{"compound": "In2AgLiSe3Te", "space_group": "P1", "method": "r2SCAN", "mass density [g/cm3]": 5.125, "mean NN distance [Å]": 2.613, "unit-cell parameter a [Å]": 6.138, "lattice parameter b [Å]": 6.238, "unit-cell edge length c [Å]": 7.384, "average distance from the In site to its 4 nearest neighbors [Å]": 2.656}
{"compound": "TaZrHf2Se2Te6", "space_group": "P1", "method": "r2SCAN+D3(BJ)", "mass density [g/cm3]": 7.531, "mean NN distance [Å]": 2.736, "unit-cell parameter a [Å]": 7.670, "lattice parameter b [Å]": 7.672, "unit-cell edge length c [Å]": 7.719, "mean Zr–neighbor distance (6 nearest neighbors) [Å]": 2.826}
{"compound": "VH", "space_group": "Cccm", "method": "r2SCAN", "mass density [g/cm3]": 5.495, "mean NN distance [Å]": 1.761, "unit-cell parameter a [Å]": 3.177, "lattice parameter b [Å]": 4.404, "unit-cell edge length c [Å]": 4.489, "average distance from the V site to its 4 nearest neighbors [Å]": 1.761, "expt.": "VH (phase not stated): density = 5.4 g/cm³"}
{"compound": "Hg2Cd3MgSe2Te4", "space_group": "P1", "method": "HSE06", "mass density [g/cm3]": 6.043, "mean NN distance [Å]": 2.711, "unit-cell parameter a [Å]": 7.829, "lattice parameter b [Å]": 7.830, "unit-cell edge length c [Å]": 7.838, "mean Cd–neighbor distance (4 nearest neighbors) [Å]": 2.781}
{"compound": "Be2SSe", "space_group": "I-42d", "method": "r2SCAN", "mass density [g/cm3]": 3.392, "mean NN distance [Å]": 2.148, "unit-cell parameter a [Å]": 5.019, "unit-cell edge length c [Å]": 10.03, "average distance from the Be site to its 4 nearest neighbors [Å]": 2.174}
{"compound": "CuHfGe", "space_group": "P4/nmm", "method": "r2SCAN", "mass density [g/cm3]": 10.99, "mean NN distance [Å]": 2.570, "unit-cell parameter a [Å]": 3.764, "unit-cell edge length c [Å]": 6.709, "average distance from the Hf site to its 9 nearest neighbors [Å]": 2.868}
{"compound": "Ru2PtCuAl2", "space_group": "C2", "method": "r2SCAN", "mass density [g/cm3]": 10.42, "mean NN distance [Å]": 2.570, "unit-cell parameter a [Å]": 8.413, "lattice parameter b [Å]": 4.812, "unit-cell edge length c [Å]": 4.910, "lattice parameter β (conventional cell) [degrees]": 124.4}
{"compound": "SnAgNi2", "space_group": "P63/mmc", "method": "r2SCAN", "mass density [g/cm3]": 9.425, "mean NN distance [Å]": 2.552, "unit-cell parameter a [Å]": 4.235, "unit-cell edge length c [Å]": 7.804, "average distance from the Ag site to its 8 nearest neighbors [Å]": 2.723}
{"compound": "In2Zr6N", "space_group": "Fm-3m", "method": "PBEsol", "mass density [g/cm3]": 7.423, "mean NN distance [Å]": 2.448, "unit-cell parameter a [Å]": 8.912, "Zr-site bond distance averaged over the first neighbor shell [Å]": 2.247}
{"compound": "HfTe2Se", "space_group": "P21/m", "method": "r2SCAN+D3(BJ)", "mass density [g/cm3]": 7.995, "mean NN distance [Å]": 2.772, "unit-cell parameter a [Å]": 5.623, "lattice parameter b [Å]": 3.826, "unit-cell edge length c [Å]": 10.07, "lattice parameter β (conventional cell) [degrees]": 100.5}
{"compound": "AsVO4", "space_group": "I41/amd", "method": "r2SCAN", "mass density [g/cm3]": 4.408, "mean NN distance [Å]": 1.782, "unit-cell parameter a [Å]": 6.748, "unit-cell edge length c [Å]": 6.282, "average distance from the As site to its 8 nearest neighbors [Å]": 2.272}
{"compound": "AgCdScY", "space_group": "P4mm", "method": "r2SCAN", "mass density [g/cm3]": 6.434, "mean NN distance [Å]": 3.024, "unit-cell parameter a [Å]": 3.559, "unit-cell edge length c [Å]": 7.215, "average distance from the Cd site to its 13 nearest neighbors [Å]": 3.279}
{"compound": "Na3AsS4", "space_group": "Pmn21", "method": "r2SCAN", "mass density [g/cm3]": 2.089, "mean NN distance [Å]": 2.372, "unit-cell parameter a [Å]": 8.603, "lattice parameter b [Å]": 7.406, "unit-cell edge length c [Å]": 6.789, "average distance from the Na site to its 4 nearest neighbors [Å]": 2.775}
{"compound": "AlGeTe3", "space_group": "P-31m", "method": "r2SCAN+rVV10", "mass density [g/cm3]": 5.367, "mean NN distance [Å]": 2.591, "unit-cell parameter a [Å]": 6.935, "unit-cell edge length c [Å]": 7.167, "average distance from the Ge site to its 4 nearest neighbors [Å]": 2.529}
{"compound": "CuNi4Y", "space_group": "F-43m", "method": "r2SCAN", "mass density [g/cm3]": 8.163, "mean NN distance [Å]": 2.528, "unit-cell parameter a [Å]": 6.805, "average distance from the Y site to its 16 nearest neighbors [Å]": 2.854}
{"compound": "RbCsGeBrCl3", "space_group": "Imm2", "method": "HSE06", "mass density [g/cm3]": 3.211, "mean NN distance [Å]": 2.858, "unit-cell parameter a [Å]": 5.283, "lattice parameter b [Å]": 5.489, "unit-cell edge length c [Å]": 17.02, "average nearest-neighbor distance for bromine atoms [Å]": 2.744}
{"compound": "Bi2TlAg3O6", "space_group": "C2/m", "method": "r2SCAN", "mass density [g/cm3]": 8.169, "mean NN distance [Å]": 2.133, "unit-cell parameter a [Å]": 6.196, "lattice parameter b [Å]": 10.73, "unit-cell edge length c [Å]": 6.690, "lattice parameter β (conventional cell) [degrees]": 107.8}
{"compound": "GaAl2BSb4", "space_group": "R3m", "method": "r2SCAN", "mass density [g/cm3]": 4.864, "mean NN distance [Å]": 2.520, "unit-cell parameter a [Å]": 4.207, "unit-cell edge length c [Å]": 41.53, "Sb-site bond distance averaged over the first neighbor shell [Å]": 2.580}
{"compound": "Hg7Se4Te3", "space_group": "R3m", "method": "r2SCAN", "mass density [g/cm3]": 9.745, "mean NN distance [Å]": 2.913, "unit-cell parameter a [Å]": 4.149, "unit-cell edge length c [Å]": 72.11, "average distance from the Hg site to its 6 nearest neighbors [Å]": 2.949}
{"compound": "Ga5InN5As", "space_group": "P3m1", "method": "r2SCAN", "mass density [g/cm3]": 6.170, "mean NN distance [Å]": 2.002, "unit-cell parameter a [Å]": 3.351, "unit-cell edge length c [Å]": 16.84, "average distance from the N site to its 4 nearest neighbors [Å]": 2.027}
{"compound": "SiTe2", "space_group": "Fdd2", "method": "r2SCAN", "mass density [g/cm3]": 3.957, "mean NN distance [Å]": 2.522, "unit-cell parameter a [Å]": 12.23, "lattice parameter b [Å]": 25.45, "unit-cell edge length c [Å]": 9.170, "average distance from the Si site to its 4 nearest neighbors [Å]": 2.527, "expt.": "SiTe2 (phase not stated): density = 4.39 g/cm³"}
{"compound": "matlockite-type PbFI", "method": "HSE06", "mass density [g/cm3]": 6.682, "mean NN distance [Å]": 2.835, "unit-cell parameter a [Å]": 4.204, "unit-cell edge length c [Å]": 9.929, "average distance from the I site to its 13 nearest neighbors [Å]": 3.829, "expt.": "a = 4.235, c = 8.81 Å (PbFCl type)"}
{"compound": "Zr2AlSiGe", "space_group": "Imm2", "method": "r2SCAN", "mass density [g/cm3]": 5.833, "mean NN distance [Å]": 2.606, "unit-cell parameter a [Å]": 3.869, "lattice parameter b [Å]": 7.939, "unit-cell edge length c [Å]": 5.748, "average distance from the Zr site to its 8 nearest neighbors [Å]": 2.875}
{"compound": "SnAu2BaO2Se2", "space_group": "C2", "method": "HSE06", "mass density [g/cm3]": 6.313, "mean NN distance [Å]": 2.176, "unit-cell parameter a [Å]": 9.282, "lattice parameter b [Å]": 10.16, "unit-cell edge length c [Å]": 6.284, "lattice parameter β (conventional cell) [degrees]": 131.8}